DFT results

When a substitutional chlorine impurity in diamond (carbon) (charge +2, spin 1/2, about C3v symmetry, nucleus: Cl with 4 C at 1.73 to 2.05 Å, part of the defect, 2.05 Å from the atom with the most spin) is calculated with PBEsol on HSE06 geometries, the quadrupole coupling eQVzz/h of ³⁵Cl is 55.5 MHz and the net spin on the atom (in its Voronoi cell) is 0.196 electrons.

When the complex formed by a chlorine dopant on a carbon site and a missing silicon atom in 4H-carborundum in P63mc (4H polytype, charge +2, spin 3/2, on the hexagonal site of Si and the quasi-cubic site of C, about Cs symmetry, nucleus: Cl with 3 Si at 2.29 to 2.34 Å, part of the defect, 3.04 Å from the atom with the most spin) is calculated with r2SCAN on HSE06 geometries (remark: a state with opposed spins is lower; the ground state is unsure), the quadrupole coupling eQVzz/h of ³⁵Cl is 11.8 MHz and the net spin on the atom (in its Voronoi cell) is 0.063 electrons.